We ran DD-RSH-CAM on a P interstitial in ordered Hf0.5Zr0.5O2 (space group No. 65) (remark: a lower state may be missing; a charge may not be stable; this method missed its lab check on levels) and found that its zero phonon line (hole capture at charge -4) is 5.65 eV, its relaxation energy (hole capture at charge -4) is 0.66 eV, its mean phonon energy (hole capture at charge -4) is 65 meV, its lower bound on the Huang Rhys factor (hole capture at charge -4) is 10.1, its classical barrier to nonradiative capture (hole capture at charge -4) is 9.49 eV and its emission peak if radiative (hole capture at charge -4) is 4.99 eV.
When substitutional Ce on the Zr site in m-zirconia is calculated with DD-RSH-CAM (remark: not checked against measurements), the zero phonon line (hole capture at charge -1) is 4.33 eV, the relaxation energy (hole capture at charge -1) is 1.21 eV, the mean phonon energy (hole capture at charge -1) is 78 meV, the lower bound on the Huang Rhys factor (hole capture at charge -1) is 15.5, the classical barrier to nonradiative capture (hole capture at charge -1) is 2.02 eV and the emission peak if radiative (hole capture at charge -1) is 3.12 eV.
When Pb on Zn's site in ZnInGaO4 (space group R3m) is calculated with hybrid DFT (HSE06) (remark: a charge may not be stable), the zero phonon line (hole capture at charge +1) is 2.04 eV, the relaxation energy (hole capture at charge +1) is 1.02 eV, the mean phonon energy (hole capture at charge +1) is 63 meV, the lower bound on the Huang Rhys factor (hole capture at charge +1) is 16.0, the classical barrier to nonradiative capture (hole capture at charge +1) is 0.26 eV and the emission peak if radiative (hole capture at charge +1) is 1.02 eV.
When an Ar interstitial in ordered In0.125Al0.875N (space group No. 8) (ordered alloy) is calculated with r2SCAN with HSE06 band edges (remark: the carriers may be the host's own; a lower state may be missing), the zero phonon line (electron capture at charge +1) is 2.30 eV, the relaxation energy (electron capture at charge +1) is 0.78 eV, the mean phonon energy (electron capture at charge +1) is 79 meV, the classical barrier to nonradiative capture (electron capture at charge +1) is 0.74 eV and the emission width at 300 K (electron capture at charge +1) is 0.61 eV.
We ran DD-RSH-CAM on a W interstitial in sphalerite zinc selenide (remark: a lower state may be missing; this method missed its lab check on levels) and found that its zero phonon line (hole capture at charge +1) is 1.91 eV, its relaxation energy (hole capture at charge +1) is 0.30 eV, its mean phonon energy (hole capture at charge +1) is 23 meV, its lower bound on the Huang Rhys factor (hole capture at charge +1) is 12.9, its classical barrier to nonradiative capture (hole capture at charge +1) is 2.15 eV and its emission peak if radiative (hole capture at charge +1) is 1.61 eV.
We ran r2SCAN+rVV10 with HSE06 band edges on substitutional Ge on the S site in 1T-hafnium disulfide (space group No. 164) and found that its zero phonon line (hole capture at charge 0) is 0.99 eV.
When substitutional Si on the Ta site in LiNbO3-type lithium tantalate is calculated with r2SCAN with HSE06 band edges (remark: this method missed its lab check on levels), the zero phonon line (electron capture at charge 0) is 4.16 eV, the relaxation energy (electron capture at charge 0) is 1.34 eV, the mean phonon energy (electron capture at charge 0) is 65 meV, the lower bound on the Huang Rhys factor (electron capture at charge 0) is 20.6, the classical barrier to nonradiative capture (electron capture at charge 0) is 1.48 eV and the emission width at 300 K (electron capture at charge 0) is 0.75 eV.
When Cd on a lattice site in carbon (C) (space group No. 227) is calculated with hybrid DFT (HSE06), the zero phonon line (electron capture at charge 0) is 2.79 eV, the relaxation energy (electron capture at charge 0) is 0.10 eV, the mean phonon energy (electron capture at charge 0) is 117 meV, the lower bound on the Huang Rhys factor (electron capture at charge 0) is 0.8, the classical barrier to nonradiative capture (electron capture at charge 0) is 19.12 eV and the emission peak if radiative (electron capture at charge 0) is 2.70 eV.
When substitutional Au on the Si site in zircon-type ZrSiO4 is calculated with hybrid DFT (HSE06), the zero phonon line (hole capture at charge -2) is 3.43 eV, the relaxation energy (hole capture at charge -2) is 1.05 eV, the mean phonon energy (hole capture at charge -2) is 65 meV, the classical barrier to nonradiative capture (hole capture at charge -2) is 1.34 eV, the emission peak if radiative (hole capture at charge -2) is 2.38 eV and the emission width at 300 K (hole capture at charge -2) is 0.67 eV.
We ran hybrid DFT (HSE06) on substitutional Cu on the Mg site in magnesium aluminate spinel (remark: this method missed its lab check on levels) and found that its zero phonon line (hole capture at charge -1) is 4.11 eV, its relaxation energy (hole capture at charge -1) is 1.04 eV, its mean phonon energy (hole capture at charge -1) is 88 meV, its lower bound on the Huang Rhys factor (hole capture at charge -1) is 11.9, its classical barrier to nonradiative capture (hole capture at charge -1) is 2.25 eV and its emission peak if radiative (hole capture at charge -1) is 3.07 eV.
We ran r2SCAN with HSE06 band edges on substitutional As on the B site in Al7BN8 (space group No. 8) (ordered alloy) and found that its zero phonon line (electron capture at charge +1) is 2.65 eV, its relaxation energy (electron capture at charge +1) is 1.32 eV, its mean phonon energy (electron capture at charge +1) is 62 meV, its lower bound on the Huang Rhys factor (electron capture at charge +1) is 21.3, its classical barrier to nonradiative capture (electron capture at charge +1) is 0.33 eV and its emission width at 300 K (electron capture at charge +1) is 0.74 eV.
When a Pd interstitial in β-silicon nitride is calculated with hybrid DFT (HSE06) (remark: a lower state may be missing; this method missed its lab check on levels), the zero phonon line (electron capture at charge +1) is 4.02 eV, the relaxation energy (electron capture at charge +1) is 1.01 eV, the mean phonon energy (electron capture at charge +1) is 65 meV, the classical barrier to nonradiative capture (electron capture at charge +1) is 2.25 eV, the emission peak if radiative (electron capture at charge +1) is 3.01 eV and the emission width at 300 K (electron capture at charge +1) is 0.66 eV.